Computed values

PBEsol run on O5Ti4 [I4/m, #87], -1% (001) biaxial strain finished: DOS near E_F (about ±0.2 eV) = 0.408 states/eV per atom, E_strain = 3.178 meV atom⁻¹, mean biaxial stress (tension positive) = -5.289 GPa